Simulation summary

monoclinic OsS2I12 in C2/m; rVV10; magnetization M 0.13 Bohr magnetons per atom
tetragonal Rb2NbO3F in I4mm; vdW-DF2; reciprocal of the direction-averaged inverse hole effective mass 1.823 mₑ
rhombohedral Cr-Rh compound CrRh in R-3m; RPA@PBEsol (remark: not the ground state; doubtful: it includes the strain energy of another functional's geometry); heat of formation 0.00 eV atom⁻¹
monoclinic CsNaZnS2 (cesium sodium zinc sulfide) in C2/c, -1.5% uniaxial strain along [100]; SCAN+rVV10; computed minimum direct band gap 2.972 eV